When the (001) surface of MnNiSn in Cmcm is calculated with DFT (r2SCAN), the surface energy is 1.12 J/m². When monoclinic Y3C4I2 in C2/m, monoclinic is calculated with rev-vdW-DF2, the formation energy is -0.71 eV per atom. We ran DFT (r2SCAN) on the (105) surface of tetragonal LiSc3O4 in I4/mmm, tetragonal and found that its work function is 2.59 eV. When orthorhombic HgBe2Te3 in Pmn21, orthorhombic is calculated with r2SCAN+rVV10, the bulk modulus is 53 GPa. When the (11-22) surface of trigonal SrLuGa3S7 in P31c, trigonal is calculated with r2SCAN+rVV10, the surface energy is 0.66 J/m². When the (211) surface of cubic HfCu4Ag in F-43m, cubic is calculated with DFT (r2SCAN), the surface energy is 1.92 J/m². We ran DFT (r2SCAN) on trigonal barium tetragermanate in P321, trigonal and found that its bulk modulus is 99 GPa. When the (107) surface of tetragonal ZrZnGa2 in I4/mmm, tetragonal is calculated with DFT (r2SCAN), the work function is 3.72 eV. When tetragonal Y3Nb2CTe3 in P4/mmm, tetragonal is calculated with r2SCAN+rVV10, the formation energy is -0.91 eV per atom. We ran hybrid DFT (HSE06) on triclinic Hf7ZrO16 in P-1, triclinic and found that its theoretical band gap is 5.59 eV. When triclinic Cu15Mg6Cd4Sb5O30 in P-1, triclinic is calculated with r2SCAN+rVV10, the density is 5.87 g/cm³, the energy above competing phases is 35 meV/atom and the cohesive energy is 4.43 eV/atom. When monoclinic Bi5GaSi6O21 in C2, monoclinic is calculated with r2SCAN, under hydrostatic pressure, the bulk modulus under hydrostatic pressure is 98 GPa. We ran r2SCAN+rVV10 on orthorhombic Na2Yb9Sn3O4 in Cmmm, orthorhombic and found that its density is 9.06 g/cm³, its energy above competing phases is 58 meV/atom, its cohesive energy is 4.25 eV/atom and its states at Fermi level is 0.93 per eV per atom. When monoclinic aluminum iodide in P21/c, monoclinic is calculated with r2SCAN+rVV10, the shear modulus is 6 GPa and the Young's modulus is 14 GPa. When Ba16Ag15Sb15PH in Amm2 is calculated with HSEsol, the formation energy is -0.91 eV per atom. When triclinic ScCo7Ga16 in P1, triclinic is calculated with DFT (r2SCAN), the volume is 14.8 Å³ per atom. When the (10-1) surface of Al2GeO5 in C2/c is calculated with DFT (r2SCAN), the surface energy is 1.48 J/m². We ran DFT (r2SCAN) on CaCrB4 in Cmmm and found that its bulk modulus is 163 GPa. When trigonal Ag10Te in P-3, trigonal is calculated with r2SCAN+rVV10, the magnetic moment is 0.00 μB per atom. We ran r2SCAN+rVV10 on tetragonal CaHg2Cl6 in P42/mnm, tetragonal and found that its theoretical band gap is 2.06 eV. We ran the study of a defect (r2SCAN+rVV10, against HSE06's band edges) on H(i) in orthorhombic germanium monosulfide and found that its defect's formation energy in mid-gap, under the growth that favours it is 1.41 eV. When rhombohedral NiAl6TiO12 in R3, rhombohedral is calculated with DFT (r2SCAN), the density is 4.31 g/cm³, the energy above competing phases is 25 meV/atom and the cohesive energy is 6.33 eV/atom. We ran DFT (r2SCAN) on tetragonal Ti9Ni2Ru18B8 in P4/mbm, tetragonal and found that its density is 8.96 g/cm³, its energy above competing phases is 37 meV/atom, its cohesive energy is 6.37 eV/atom and its states at Fermi level is 0.43 per eV per atom. When the (211) surface of cubic VW in Fd-3m, cubic is calculated with DFT (r2SCAN), the work function is 4.12 eV.